{"formula": "In2Ga5As2Sb5", "sg": "P1", "case": "Ge substituting for Ga (site 2 of 5), 1 in 10", "xc": "DFT (r2SCAN)", "unit-cell parameter a [Å]": 4.375, "unit-cell edge length b [Å]": 9.640, "cell length c [Å]": 10.61, "doped-site bond distance d_avg, averaged over the 4 nearest neighbours [Å]": 2.611, "change in cell volume per atom [%]": 0.770}